Computed values

Within r2SCAN, SrV2F6 (Fddd) is found to have a net magnetization of 0.00 μ_B/atom.
Within r2SCAN, BaNbF7 (R3) is found to have a net magnetization of 0.00 μ_B/atom.